r²SCAN predicts that BaNi₃Ga₂ (space group C2/m) has a L* of 78, a CIELAB a* of 0.00, a b* of 5 and a chroma (C*ab) of 5.

r²SCAN gives La₃Cu₄In₂ (space group C2/m) a L* of 80, a CIELAB a* of 0.00, a b* of 10 and a chroma (C*ab) of 10.

r²SCAN predicts that Zr₅RuSb₃ (space group P6₃/mcm) has a L* of 78, a CIELAB a* of 0.00, a b* of 2 and a chroma (C*ab) of 2.

r²SCAN predicts that Cu₃Au₈Zn₂ (space group Cmmm) has a L* of 87, a CIELAB a* of 3, a b* of 13 and a chroma (C*ab) of 13.

r²SCAN predicts that YAg₅ (space group F-43m) has a L* of 83, a CIELAB a* of 0.00, a b* of 10 and a chroma (C*ab) of 10.

r²SCAN gives Hf2NbPd (space group P4/mmm) a L* of 82, a CIELAB a* of -4, a b* of 8 and a chroma (C*ab) of 9.

r²SCAN+rVV10 predicts that La6As3P2Se (space group C2/m) has a L* of 62, a CIELAB a* of 2, a b* of 0.00 and a chroma (C*ab) of 2.

r²SCAN predicts that HfCo₂P₂ (space group I4/mmm) has a L* of 75, a CIELAB a* of 1, a b* of 2 and a chroma (C*ab) of 2.

r²SCAN+rVV10 gives PdRh₂Te₆ (space group P-31m) a L* of 81, a CIELAB a* of 1, a b* of 0.00 and a chroma (C*ab) of 1.

r²SCAN predicts that Ni8RhTe8 (space group Fm-3m) has a L* of 80, a CIELAB a* of -4, a b* of 13 and a chroma (C*ab) of 13.

r²SCAN predicts that Hf6RhIn2 (space group P-62m) has a L* of 76, a CIELAB a* of -1, a b* of 2 and a chroma (C*ab) of 2.

r²SCAN predicts that BaRuAuP (space group P4/nmm) has a L* of 71, a CIELAB a* of 1, a b* of 10 and a chroma (C*ab) of 10.